| Compound | Symmetry | Case | Theory | r2SCAN energy change on adsorption of CH<sub>4</sub> without dissociation [eV] |
|---|---|---|---|---|
| RhPtGa (013) | Pnma, No. 62 | - | r²SCAN | -0.13 |
| Ti<sub>2</sub>IrO<sub>6</sub> (110) | P4<sub>2</sub>/mnm, No. 136 | - | r²SCAN | -0.71 |
| zinc-blende InP | F-43m | (110) surface | r²SCAN | -0.11 |
| Ca<sub>3</sub>Zr<sub>5</sub>O<sub>13</sub> (104) | P-1, No. 2 | - | r²SCAN | -0.25 |
| GaNb4S8 | R3m | (11-20) surface | r²SCAN | -0.39 |
| Li<sub>2</sub>IrGa<sub>6</sub>As<sub>7</sub> (101) | C2, No. 5 | - | r²SCAN | -0.12 |
| Ca<sub>6</sub>TiO<sub>8</sub> (211) | Fm-3m, No. 225 | - | r²SCAN | -0.27 |
| Mg2Pd2In | P4/mbm | (201) surface | r²SCAN | -0.07 |
| Ba<sub>2</sub>HfZrN<sub>4</sub> (100) | I-4, No. 82 | - | r²SCAN | -0.39 |
| Mg<sub>2</sub>Hf<sub>5</sub>O<sub>12</sub> (111) | P-1, No. 2 | - | r²SCAN | -0.14 |
| CeCu4Cd | F-43m | (111) surface | r²SCAN | -0.32 |
| Pd<sub>3</sub>Se (112) | Cmcm, No. 63 | - | r²SCAN | -0.21 |